First-principles data

## Sc3In3TiSe8 in R-3m, #166
r²SCAN+rVV10 results
DOS(E_F): 0.11 per eV per atom

## Mn5Pd6Ga in Immm
r²SCAN results
DOS(E_F): 0.36 per eV per atom

## Ni2VGa in P4/mmm, #123
r²SCAN results
DOS(E_F): 0.48 per eV per atom

## In5SnBi2 in Pbam, #55
r²SCAN+rVV10 results
DOS(E_F): 0.44 per eV per atom

## Zr3TlIn2 in P4/mmm, #123
r²SCAN results
DOS(E_F): 0.57 per eV per atom

## Pd6Sn2Ge in P-62m, #189
r²SCAN results
DOS(E_F): 0.20 per eV per atom

## Y8Ni2Pd in C2/m
r²SCAN results
DOS(E_F): 1.00 per eV per atom

## La6SeCl8 in R-3
r²SCAN+rVV10 results
DOS(E_F): 0.49 per eV per atom

## MnFe3P2 in Pmc21, #26
r²SCAN results
DOS(E_F): 0.55 per eV per atom

## UMnGa5 in P4/mmm, #123
r²SCAN results
DOS(E_F): 0.40 per eV per atom

## CaY3 in P-6m2
r²SCAN results
DOS(E_F): 0.72 per eV per atom

## C15 TiFe2 in Fd-3m, #227
r²SCAN results
DOS(E_F): 0.70 per eV per atom

## In3Ga12Sn in P4/mmm, #123
r²SCAN results
DOS(E_F): 0.40 per eV per atom

## Ca2IrPd3Sb4 in P-4m2, #115
r²SCAN results
DOS(E_F): 0.57 per eV per atom

## MnRh4Zn2Ge in P4/mmm
r²SCAN results
DOS(E_F): 0.43 per eV per atom

## Y2CoSb in P21/m, #11
r²SCAN results
DOS(E_F): 0.58 per eV per atom

## AgAu5 in Amm2, #38
r²SCAN results
DOS(E_F): 0.26 per eV per atom

## Ca2AuZnSn2 in P-6m2, #187
r²SCAN results
DOS(E_F): 0.49 per eV per atom

## CuSi in Pnma, #62
r²SCAN results
DOS(E_F): 0.13 per eV per atom

## CeAg3Cl8 in R-3m
r²SCAN+rVV10 results
DOS(E_F): 0.61 per eV per atom

## Au4InGaBi2 in P2/m, #10
r²SCAN results
DOS(E_F): 0.42 per eV per atom

## SrLaPd2P2 in P63/mmc, #194
r²SCAN results
DOS(E_F): 0.22 per eV per atom

## Sc13Sn2 in P-1
r²SCAN results
DOS(E_F): 1.05 per eV per atom

## ZrTi3Zn8 in P3m1, #156
r²SCAN results
DOS(E_F): 0.49 per eV per atom

## Sr3Pd3Ga in C2/m, #12
r²SCAN results
DOS(E_F): 0.42 per eV per atom

## Ca2Ag3Al5 in P-4m2, #115
r²SCAN results
DOS(E_F): 0.42 per eV per atom

## GaZrSe in I4/mmm, #139
r²SCAN results
DOS(E_F): 0.40 per eV per atom

## YFePt6 in P4/mmm, #123
r²SCAN results
DOS(E_F): 0.61 per eV per atom

## Zr6O2N in Pnnm, #58
r²SCAN results
DOS(E_F): 0.50 per eV per atom

## Nb2Ni2Sn in P42/mnm, #136
r²SCAN results
DOS(E_F): 0.76 per eV per atom

## Ba2ZnBi5 in I4mm
r²SCAN+rVV10 results
DOS(E_F): 0.43 per eV per atom

## C14 LaOs2
r²SCAN results
DOS(E_F): 0.95 per eV per atom